rhombohedral indium oxide, (0001) biaxial strain, ε_∥ = +3.6%, ε_⊥ = 0
functional: HSE06@PBE
calculated smallest direct gap: 1.939 eV
measured: unstrained In2O3 (Ia-3): band gap = 2.6 eV